Calculated properties

r2SCAN run on an NbOI2-type monolayer of NbOBr2, at -1% biaxial strain, relaxed from a polar start (remark: not checked against measurements) finished: 2D stress component parallel to the metal–oxygen chains, tensile positive = -1.22 N/m, 2D stress component along the axis of the halogen bridges, tensile positive = -0.80 N/m